Task: estimate the r2SCAN result for an O atom (bonded to 1 In, 1 Ga and 2 Zn; 3.10 Å from the defect) at interstitial H (charge -1; as H on metal; nearest metals Zn at 1.7 Å, In at 2.0 Å, Zn at 2.1 Å, Ga at 2.7 Å and Ga at 3.4 Å) in a-InGaZnO4 model prepared by cooling at 270 K/ps (remark: such values missed their lab check; a learned potential made the glass; usually not the lowest form at this charge).
Answer: ¹⁷O quadrupole coupling C_Q (eQV_zz/h) -2.28 MHz and EFG tensor asymmetry 0.80